Calculated properties

crystal	symmetry	case	method	result
MgZn$_4$InAlO$_8$	R3m	-	r²SCAN, without spin-orbit coupling, over all directions	electron effective mass 0.32 electron masses
RbBa$_3$Ca$_{12}$Nb$_{16}$O$_{48}$	Pm	-	DFT-r2SCAN	width of the clear window above the lowest plasmon 2.62 eV; width of the hyperbolic range of photon energy 0.00 eV; chroma C* 60; lightness L* 36; redness a* 58; yellowness b* 17
cesium stannate	Cmcm	-	DFT-r2SCAN	formation energy -1.75 eV per atom
RbTe$_2$O$_6$	C2/m	-	DD-r²SCANH with spin-orbit coupling	excess of the least direct gap over the band gap by DD-r2SCANH 0.10 eV
CrRu$_3$B$_8$	P-6m2	-	DFT-PBEsol	shear modulus 215 GPa; Young's modulus 524 GPa
ScCo	Pm-3m	-	r²SCAN, Reuss's bound at 300 K	Reuss bulk modulus at 300 K by r2SCAN 95.6 GPa
Ag$_3$Pb$_2$Sn$_3$P$_6$	I-43m	-	DFT-r2SCAN	computed band gap 1.08 eV
tetragonal PbTiO3	P4mm	-	DFT-HSE06	magnetic moment 0.00 μB per atom
NaGeS$_2$	R-3m	-	r²SCAN+rVV10	magnetic moment 0.00 μB per atom
Mg$_5$Al$_{16}$O$_3$	I4/mmm	-	DFT-r2SCAN	formation energy -0.67 eV per atom
(H$_3$O)Mn$_7$FeO$_{16}$	P1	-	r²SCAN+U	magnetic moment 0.00 μB per atom
Ti2C	R-3m	(10-14) surface	DFT-r2SCAN	work function 3.85 eV
CaRhIr	Imma	(011) surface	DFT-r2SCAN	work function 2.53 eV
Li2HfWN4	Pmn21	-	DFT-r2SCAN	formation energy -1.13 eV per atom
TmHO	P2$_1$/c	temperature: 300, mass of: O, mass: 24.0	Boltzmann equation in r²SCAN, with O's mass set to 24	mean lattice thermal conductivity at 300 K by the Boltzmann equation in r2SCAN, with one element's mass changed 21.13 W/(m K); lattice thermal conductivity in its best direction at 300 K by the Boltzmann equation in r2SCAN, with one element's mass changed 27.33 W/(m K); lattice thermal conductivity in its worst direction at 300 K by the Boltzmann equation in r2SCAN, with one element's mass changed 13.40 W/(m K); ratio of the best direction's lattice thermal conductivity to the worst's at 300 K by the Boltzmann equation in r2SCAN, with one element's mass changed 2.04; mean lattice thermal conductivity with one isotope of each element at 300 K by the Boltzmann equation in r2SCAN, with one element's mass changed 21.15 W/(m K); mean width of the phonons, as a share of their frequency, at 300 K by the Boltzmann equation in r2SCAN, with one element's mass changed 1.20 %
Rb$_4$TeO$_5$	P-1	-	DFT-r2SCAN	magnetic moment 0.00 μB per atom
BaSrZr$_2$SeS$_5$	Pmc2$_1$	gap: own, wavelength: 1550, thickness: 500	r²SCAN with independent particles and r²SCANh's gap, where absorption reaches 1 per μm	photon energy at which absorption reaches 1 per μm 2.00 eV
Be$_2$Al$_8$SiO$_{16}$	R3m	-	DFT-HSE06	computed least direct gap 7.17 eV
SrNi$_2$As	R-3m	-	DFT-PBEsol	density 6.36 g/cm³; energy above competing phases 104 meV/atom; states at Fermi level 0.60 per eV per atom
In$_3$AsSe$_6$	P-1	-	r²SCAN+rVV10	shear modulus 11 GPa; Young's modulus 28 GPa
SmBi$_3$	Pm-3m	-	r²SCAN+rVV10	formation energy -0.47 eV per atom
TiNiPd$_2$	P4/mmm	-	DFT-r2SCAN	shear modulus 96 GPa; Young's modulus 249 GPa
KCu$_2$ScB$_2$S$_6$	P-3	gap: HSE06, wavelength: 589, thickness: 500	DFT-r2SCAN	computed Kane energy of the transition across the least direct gap 0.00 eV
LiCu6In3Hf2O12	P-31m	temperature: 300, grain: 50	DFT-r2SCAN	lattice thermal conductivity in its best direction at 300 K by the Boltzmann equation in r2SCAN 2.23 W/(m K); mean lattice thermal conductivity with one isotope of each element at 300 K by the Boltzmann equation in r2SCAN 2.23 W/(m K); share of the heat-carrying phonons' scattering that is by four-phonon collisions at 300 K by the Boltzmann equation in r2SCAN 25.6 %; free path beyond which half of the heat is carried at 300 K by the Boltzmann equation in r2SCAN 10.0 nm; lattice thermal conductivity along a at 300 K by the Boltzmann equation in r2SCAN 2.23 W/(m K); lattice thermal conductivity along b at 300 K by the Boltzmann equation in r2SCAN 2.23 W/(m K)